When Mo2LiS4F (R-3m) is calculated with r²SCAN+rVV10, the K0 is 52 GPa.

When U3Ir4Ge4 (Immm) is calculated with DFT (PBEsol), the net spin moment is 0.0 μB per atom.

We ran r2SCAN meta-GGA on PtNiSi (P-62m) and found that its volume is 13 Å³/atom.

We ran r²SCAN+D4 on GaSe2S4Cl3 (P-1) and found that its volume is 28 Å³/atom.

We ran r²SCAN+rVV10 on Tl2SBr6 (Fm-3m) and found that its E_f is -0.4 eV per atom.

We ran r²SCAN+rVV10 on Rb3TaTe5 (P-62m) and found that its E_f is -0.8 eV per atom.

We ran DFT (PBE) on silver(II) oxide (P4/mmm) and found that its max. atomic moment is 0.27 μ_B, its saturation magnetisation μ_0M_s is 0.17 T, its abs(P(EF)) is 47 % and its magnetic energy difference ΔE = E_other − EFM (lowest-energy other order) is 17 meV per magnetic atom.

We ran r²SCAN+rVV10 on MgBa2F6 (Fm-3m) and found that its E_f is -4.1 eV per atom.

When TiCuCl6 (P2_1) is calculated with r²SCAN+U, the E_f is -1.3 eV per atom.

When BiNi2MgY4F (I4/mcm) is calculated with r2SCAN meta-GGA, the volume is 22 Å³/atom.

We ran r²SCAN+rVV10 on Os2BaP2 (I4/mmm) and found that its net spin moment is 0.0 μB per atom.

When Nb2ZrO6 (P4_2/mnm) is calculated with DFT (PBE), the ρ is 5.56 g/cm3, the energy above the convex hull of competing phases is 86 meV/atom, the atomisation energy per atom is 7.08 eV per atom and the DOS(EF) is 0.09 per eV per atom.